Simulation summary

GdScO2 (R-3m) (on the lattice of LuScO2) was studied in LDA+U, where its largest spin moment on one atom equals 6.856 μB.
Within MVS, rhombohedral AgFe₂IO₆ (R3) is found to have a largest spin moment on one atom of 4.004 μB.
rhombohedral titanium vanadium oxide TiVO₃ (R3c) was studied in optB88-vdW (remark: not the ground state), where its largest spin moment on one atom equals 2.041 μB.
monoclinic strontium titanium fluoride SrTiF₅ (C2/c) was studied in PBEsol, where its largest spin moment on one atom equals 0.734 μB.
Within r²SCAN, orthorhombic Sr₂IrRuFe₂Si₄ (C222) (remark: doubtful) is found to have a largest spin moment on one atom of 1.787 μB.
cubic lanthanum iron fluoride LaFeF₆ (Fm3̄m) (ε_biax = -0.8% in the (110) plane) was studied in r²SCAN, where its largest spin moment on one atom equals 4.189 μB, its energy relative to the unstrained cell equals 0.946 meV/atom and its mean in-plane stress, positive in tension equals -0.989 GPa.
Within DD-RSH-CAM, rhombohedral CaMnSi₂O₆ (R3̄) is found to have a largest spin moment on one atom of 4.587 μB.
rhombohedral vanadium gallium fluoride VGaF₆ (R3̄) (ε_biax = +0.75% in the (0001) plane) was studied in LDA (remark: doubtful: it relaxed to a cell whose proportions differ from the given one's by over 8%), where its largest spin moment on one atom equals 1.799 μB, its energy relative to the unstrained cell equals 0.342 meV/atom and its mean in-plane stress, positive in tension equals 0.679 GPa.